Simulation summary

the Ba-Al compound BaAl in Cmcm, no. 63 was studied in HSE, where its density of states within about 0.2 eV of the Fermi energy equals 0.896 states/eV per atom and its mean Fermi speed equals 3.535 10⁵ m/s.

Within GGA-PBEsol, the Ta-Pt-Cu compound Ta2PtCu3 in R-3m, no. 166 is found to have a density of states within about 0.2 eV of the Fermi energy of 1.089 states/eV per atom, a modulus of rigidity (Hill average) of 84.71 GPa, an isotropic Young's modulus in the Voigt–Reuss–Hill (VRH) scheme of 225.9 GPa, an elastic constant C11 of 315.9 GPa, an elastic constant C12 of 187.8 GPa and an elastic constant C13 of 169.2 GPa.